At the HSE06 hybrid DFT level, H_i defect in amorphous Sn-Zn oxide, cation ratio Sn:Zn = 1:1 (averaged across sites) (remark: a learned potential made the glass; not checked against measurements; the RPA puts such levels lower in energy; some of its traps are shallow in r2SCAN, and may ionise in a larger cell) shows a transition level below conduction band (+1/-1) of -0.68 eV and a transition level below conduction band (+1/-1, after any downhill hop at each charge) of -0.67 eV.
According to r2SCAN on HSE06 geometries, Al on Si's site next to Y on Hf's site in HfSiO4 in I41/amd (charge -1, spin 1/2, about Cs symmetry, nucleus: Hf with 8 O at 2.11 to 2.27 Å, 4.27 Å from the atom with the most spin) (remark: the isotropic part lacks core polarization) has an isotropic ¹⁷⁷Hf hyperfine coupling a of -1.62 MHz and an axial ¹⁷⁷Hf hyperfine coupling b (A∥ = a + 2b) of 0.17 MHz.
At the RPBE//rev-vdW-DF2 level, the reaction CH3CH(CH3)OH* → CH3CH(CH2)OH* + H* on Rh(111) precovered with 6.0 Cl per nm² (1.01 nm² cell) shows an energy of the transition state less that on the clean surface, both relative to the gas of 0.38 eV.
At the r2SCAN-D4/SMD//B3LYP-D4 with 12 explicit outer waters level, the aqueous equilibrium [Ga(C5H7O2)(H2O)4]²⁺ + C5H7O2⁻ ⇌ [Ga(C5H7O2)2(H2O)2]⁺ + 2 H2O (ligand, in any protonation state: acetylacetonate) (remark: the same calculation in ωB97M-V/SMD missed its lab check; the method's mean absolute error on like measurements is 2.9 log units) shows a log10 of the binding constant at 25 °C of 10.4.
At the rev-vdW-DF2 level, the elementary step SiCl4* → SiCl3* + Cl* on the Si-terminated (110) surface of Mo3Si at a preadsorbed Si coverage of 5.9 nm⁻² (slab area 1.35 × 10⁻¹⁴ cm² per cell) shows a Si-Cl distance in the transition state (breaking bond) of 2.21 Å, a magnitude of the transition state's imaginary frequency (rigid slab) of 58 cm-1, a net Bader charge on the adsorbate in the transition state of -0.37 e and a zero-point correction to the forward barrier of -0.03 eV.
According to RPBE//rev-vdW-DF2, SiH3N(CH3)2* dissociation to N(CH3)2* and SiH3* on the Si-terminated TaSi2(10-12) surface at a precoverage of 17.7 Ta nm⁻² (slab area 1.53 × 10⁻¹⁴ cm² per cell) (remark: the layer has a lower arrangement that the search missed; the clean surface's value is doubtful; further bonds break past the saddle) has an energy of the transition state less that on the clean surface, both relative to the gas of -2.28 eV.
According to r2SCAN meta-GGA, an interstitial Zn atom in Ti2AlC in P6_3/mmc (remark: not checked against measurements) has a solution energy (against bulk Zn) of 0.44 eV.
According to HSE06 hybrid DFT, Ir on Si's site in 3C-SiC in F-43m (net spin 0 μB at charge +1 and 1 μB at charge 0) (remark: such values missed their lab check) has an emission width at 0 K (hole capture at charge 0) of 0.36 eV.
According to r2SCAN+rVV10, the etch step (*O)2SiF2 + HF(g) → (*O)SiF3 + *OH (HF breaking the Si-O back bond, with a neighbouring group of the surface as the proton's relay; once the site has reacted with 1 HF) on α-quartz SiO2(10-10) surface with 7.6 vicinal Si-OH groups per nm² (simulation box with 1.31 nm² in-plane area) (remark: not checked against measurements) has an adsorption energy before reaction (negative if bound) of -0.75 eV, a reaction energy (from the separated reactants to the product) of -0.52 eV and a reaction energy (from the separated reactants to the product, at the best site found) of -0.63 eV.
According to DD-PBE0 on HSE06 geometries, Al on Si's site next to Al on Si's site in ZrSiO4 in I41/amd (charge -1, spin 1/2, about Cs symmetry, nucleus: Al with 4 O at 1.70 to 1.81 Å, part of the defect, 1.81 Å from the atom with the most spin) (remark: this charge is never the stable one; the isotropic part lacks core polarization) has an isotropic ²⁷Al hyperfine coupling a of -21.5 MHz and an axial ²⁷Al hyperfine coupling b (A∥ = a + 2b) of 1.42 MHz.
At the HSE06 ΔSCF on r2SCAN+rVV10 geometries level, a surface Al atom (bonded to F and 3 N; 1.7 Å below the adsorbate-free surface's top heavy atom) beside intact adsorbed GaMe3 on (0001)-oriented AlN with three-quarters of a monolayer of fluorine atoms, referenced to the topmost aluminum layer (θ = 1.00 nm⁻²) (remark: its lab check passed, but had no case like this; the slab has an unscreened polarization field; the slab's own field lowers the top's lines by roughly 0.55 eV against the substrate's; its calibration, in a metal, may not carry over; at best metastable, as a reacted form is lower; a bond of the surface opens) shows a core-level Al 2p3/2 binding energy (from the vacuum level of the adsorbate-free surface, calibrated to one measured line) of 79.61 eV.
According to r2SCAN+rVV10//rev-vdW-DF2, SiH4 adsorbed on silicon-terminated RhSi(011) with the MnP structure (lattice axes b < a < c) and a precoverage of 10.1 F per nm² (slab area 1.58 × 10⁻¹⁴ cm² per cell) (remark: the same calculation in rev-vdW-DF2 missed its lab check on clean surfaces; the surface itself rearranges; the layer rearranges into a lower form than its reference; an adsorbed state may be short-lived; it may split as it lands; may include a further rebuilding of the surface; it binds differently on the clean surface) has a change in adsorption energy from the clean surface (positive if weaker) of -0.11 eV.
According to HISS, Hf on Ga's site near the interface of amorphous HfO2 on amorphous InGa3Zn2O8 (1.3 Å into the amorphous InGa3Zn2O8 from interface 1, at a site bonded to 5 O) (remark: one site in one model; shallow levels aren't counted; includes a wider rearrangement of the stack) has a stable charge across the gap of amorphous InGa3Zn2O8 of 1 e.
According to ωB97M-V//ωB97X-D3(BJ), gaseous W(CH3O)3Cl2 has a ground-state spin multiplicity of 2.
According to r2SCAN meta-GGA, the Ni_Cu-N_i pair in Cu in Fm-3m (cell with 108 lattice sites, defect–defect distance 4.04 Å, 1 bridging host atom, N 6-fold coordinated to Cu) has a change in the relaxation volume on pairing of -0.1 Å³, a largest displacement of a host atom of 0.13 Å, a Bader charge of Ni of -0.06 e, a shortest Ni-Cu distance of 2.46 Å, a displacement of Ni off the lattice site of 0.04 Å and a Bader charge of N of -1.20 e.
According to ωB97X-D3(BJ), the gas-phase abstraction Ti(N(CH3)2)2Cl2 + H → Ti(CH3NCH2)(N(CH3)2)Cl2 + H2 has a Hirshfeld charge on the Ti in the first product of 0.38 e, a H-H distance (new bond in the second product) of 0.76 Å and a H-H Mayer bond order (new bond in the second product) of 1.00.
According to LAK on r2SCAN geometries, InGaZnO4 in the R3m structure with 11.1% Ta occupancy of the Ga positions (dopant density 1.4×10²¹ cm⁻³) (crystal with separate Ga and Zn layers, neutral dopants in a periodic supercell, undoped r2SCAN lattice parameters, C_s site symmetry, without SOC) (remark: not checked against measurements; another form is close in energy, and other methods may prefer it) has a Fermi level above the conduction band edge of 1.770 eV.
At the optB88-vdW//rev-vdW-DF2 level, Al(C2H5)3* → Al(C2H5)2* + C2H5* on acac-precovered (2.4 nm⁻²) Al/Ni-terminated NiAl(110) (1.64 nm² cell, acac: acetylacetonate) (remark: the same calculation in rev-vdW-DF2 missed its lab check on clean surfaces' barriers) shows an activation barrier from the adsorbed reactant of 0.78 eV and an energy of the transition state relative to the gas-phase reactant of 0.03 eV.
At the r2SCAN meta-GGA level, Bi on Si's site in Ni2Si in Pnma (remark: not checked against measurements) shows a solution energy (against bulk Bi and bulk Si) of 3.91 eV.
According to rev-vdW-DF2, the band of the antisymmetric Hf-O stretch of O bonded to two Al and Hf (mixed with the Al-O stretch of O bonded to two Al and Hf; one mode per cell) at the reacting site after the step O-H* + O-Hf(OH)3* → (O)2Hf(OH)2* + H2O (earlier: HfCl4 binds at O-H and loses Cl as HCl, then H2O replaces the grafted group's Cl with OH, releasing HCl (three times)) on hydroxylated α-Al2O3(0001), with 15.3 bridging OH per nm² (1.4 nm² cell) (remark: not checked against measurements; the product may have lower forms; less sure, as it couples to atoms that were held) has an infrared intensity (per cell, field normal to the surface) of 21 km/mol.
At the RPBE on r2SCAN geometries level, vacancy-mediated migration of Fe in IrAl in Pm-3m (substitutional on the Ir site, paired with V_Ir) (remark: not checked against measurements; an upper bound; activation energies built on it missed their lab check) shows a migration barrier (in all three dimensions) of 4.33 eV and a top of the highest hop in which the guest moves (above the lowest guest-vacancy pair) of 3.06 eV.
According to rev-vdW-DF2, Hf(HI)(NH)I2* → Hf(NH)I2* + HI* on Hf/N-terminated HfN(100) (remark: this method missed its lab check; freeing the products takes more than this barrier; a reactant or product has no intact minimum) has an activation barrier from the adsorbed reactant of 0.19 eV.
At the RPBE//rev-vdW-DF2 level, the reaction CH3N* → CH3* + N* on Mo/Si-terminated tetragonal MoSi2(110) (remark: not checked against measurements) shows a reaction energy (each species adsorbed separately) of 0.12 eV.
According to PBEsol on HSE06 geometries, the P vacancy complexed with Se substituting for P in cubic InP in F-43m (charge +1, spin 1/2, about C1 symmetry, nucleus: In with 3 P at 2.56 to 2.62 Å and 1 In at 3.29 Å, 4.1 Å from the atom with the most spin) (remark: this charge is never the stable one; the isotropic part lacks core polarization) has an isotropic ¹¹⁵In hyperfine coupling a of 1210 MHz and an axial ¹¹⁵In hyperfine coupling b (A∥ = a + 2b) of 41.2 MHz.